Calculated properties

formula	space group	case	measured	method	result
WTeSe	C2/m, #12	-	-	r2SCAN+rVV10	bulk modulus 45 GPa
Nb2AlC MAX phase	-	neutral V(Al)	-	PBEsol	change of the net moment by a vacancy 0.00 μB
Ca2InTaO6	P21/c	(001) surface	-	r2SCAN	surface energy 1.32 J/m²
3C-SiC	F-43m	-	formation enthalpy = -62.7 kJ/mol, or -0.325 eV/atom (3C, 298 K)	r2SCANh	energy of formation -0.32 eV per atom